{"compound": "rutile-type ruthenium(IV) oxide", "system": "(110)-oriented surface, thickness t = 12.6 Å", "method": "DFT-HSE06", "remark": "doubtful: it includes the strain energy of another functional's geometry", "surface energy [J/m2]": 1.6}
{"compound": "YPdGe2", "space_group": "Cmcm, no. 63", "system": "(001)-oriented surface, thickness t = 4.3 Å", "method": "DFT-PBEsol", "surface energy [J/m2]": 1.2}
{"compound": "TiTa6Nb2", "space_group": "P-3m1, no. 164", "system": "(0001)-oriented surface, thickness t = 17.0 Å", "method": "PET-OMAD-S (machine-learned potential)", "surface energy [J/m2]": 2.6}
{"compound": "BaAuIn3", "space_group": "I4mm, no. 107", "system": "(100)-oriented surface, thickness t = 7.1 Å", "method": "DFT-PBEsol", "surface energy [J/m2]": 0.7}
{"compound": "SrCa4S5", "space_group": "C2/m, no. 12", "system": "(100)-oriented surface, thickness t = 11.6 Å", "method": "PET-MAD-S 1.6 (machine-learned potential)", "surface energy [J/m2]": 1.3}
{"compound": "Rh2In5", "space_group": "C2/m, no. 12", "system": "(110)-oriented surface, thickness t = 11.1 Å", "method": "PET-OMat-S (machine-learned potential)", "surface energy [J/m2]": 0.9}
{"compound": "Pd6BBi2", "space_group": "Fm-3m", "system": "(111) surface, 14.5 Å film", "method": "PET-OMAD-S (machine-learned potential)", "surface energy [J/m2]": 0.8}
{"compound": "ε-FeSi-type nickel monosilicide", "system": "(001)-oriented surface, thickness t = 11.2 Å", "method": "r2SCAN+rVV10", "remark": "doubtful: it includes the strain energy of another functional's geometry", "surface energy [J/m2]": 1.2}